Simulation summary

| crystal | symmetry | system | functional | density of states within about 0.4 eV of the Fermi energy [states/eV per atom] |
|---|---|---|---|---|
| Si₈TaW₃ | Pmmm | +3% isotropic strain within the (001) plane | LDA | 0.229 |
| Zr2Pd5Zn5 | Cm | - | PBE | 0.521 |